First-principles data

GGA-PBEsol predicts that the (010) surface of Pb2HgO2Cl2 (C2/m) (7.8 Å film) has an ionization energy of 5.81 eV.

r²SCAN predicts that a thin film exposing the (110) face of Ta₂AuAl (~8 Å thick, outermost Al replaced by Ga) has a density of states within about 0.2 eV of the Fermi level of 0.715 states/eV per atom.

MACE-MPA-0 (machine-learned potential) predicts that orthorhombic Mo₂Co₅Rh (Amm2) has a bulk modulus of 238 GPa.

PBEsol0 gives a neutral vacancy on the I sublattice (VI) (site 3 of 4) in monoclinic Rb₂FeI₄ (P2₁) (28-atom supercell) (remark: doubtful) a computed widest gap near the Fermi level of 1.383 eV and a computed gap between filled and empty levels of 1.383 eV.

GGA-PBEsol gives a neutral B interstitial (Bᵢ) in hexagonal Zr₃Ti₃Ge₂P (P6̄2m) (27-atom supercell) a density of states within about 0.4 eV of the Fermi level of 0.541 states/eV per atom.

RPA@r²SCAN predicts that monoclinic CoNi₃B₄ (Cm) has an energy of formation of -0.18 eV/atom.

GGA-PBEsol gives a W dopant on a Mo site (WMo) in trigonal HfMoSi (P31m) (1 out of 9) a substitution energy of 0.31 eV.

DFT-LDA predicts that a Lu dopant on an Y site (LuY) in rhombohedral CaY₂Al₉ (R3̄m) (1 out of 8) (remark: doubtful: it includes the strain energy of another functional's geometry) has a substitution energy of 0.21 eV.

r²SCAN+rVV10 predicts that I substituting for Br in Cs2PbGeBr6 (I4/mmm) (1 in 18) has a computed widest gap near the Fermi level of 1.455 eV and a computed gap between filled and empty levels of 1.455 eV.

AM05 gives a Se dopant on an O site (SeO) in anti-ThCr2Si2-type La₂BiO₂ (1 out of 10) a density of states within about 0.4 eV of the Fermi level of 0.200 states/eV per atom.

PET-OMat-S (machine-learned potential) gives neutral Ca on the Pt site (CaPt) in rhombohedral Ca₂Pt₃Cu (R3̄m) (24-atom cell, chemical potentials of the pure elements) a defect formation energy of 2.36 eV.

r²SCAN gives a neutral Au-on-Cu antisite in BaAu8Cu4 (C2/m) (26-atom cell, from the pure elements) a defect formation energy of -0.02 eV.